Simulation summary

| Formula | Space group | Method | Result |
|---|---|---|---|
| I-copper tungsten sulfide | - | r2SCAN+D4 | V/N 21.2 Å³ per atom |
| BaNaP$_{2}$Pt$_{2}$ | No. 187 | PBEsol | density 7.90 g cm⁻³; N(E$_{F}$) 0.78 per eV per atom |
| Ba$_{2}$F$_{2}$KNbS$_{4}$ | No. 2 | r2SCAN+rVV10 | total magnetic moment per atom 0.00 μB/atom |
| LiNiH3 | Pm-3m | r²SCAN | density 3.43 g cm⁻³; E$_{hull}$ (compound itself excluded from the hull) -20 meV per atom; energy of cohesion 2.94 eV/atom; N(E$_{F}$) 0.14 per eV per atom |
| ISeY | No. 59 | r²SCAN | electron effective mass m* 1.12 m₀ |
| NbO$_{8}$TlV$_{2}$ | No. 7 | r²SCAN | calculated energy band gap 2.70 eV |
| Cd$_{2}$Li$_{3}$MgSb$_{3}$ | No. 44 | optB86b-vdW | enthalpy of formation -0.44 eV/atom |
| CuMgP$_{5}$Sn$_{3}$ | No. 5 | HSE06 | calculated smallest direct band-gap energy E$_{g}$,dir 1.04 eV; calculated band gap in the presence of spin-orbit coupling 1.04 eV |
| CoNbP$_{2}$ | No. 62 | r²SCAN | total magnetic moment per atom 0.00 μB/atom |
| Ba$_{4}$BiS$_{5}$ | No. 87 | r2SCAN+rVV10 | density 4.93 g cm⁻³; E$_{hull}$ (compound itself excluded from the hull) 111 meV per atom; energy of cohesion 4.62 eV/atom; N(E$_{F}$) 0.20 per eV per atom |
| CsCl-type BePd | - | linear response in PBEsol | λ 0.47 |
| KCu2S2 | P42/m | r2SCAN+rVV10 | principal plasma energy ratio ħω_p,mid/ħω_p,max 0.10 |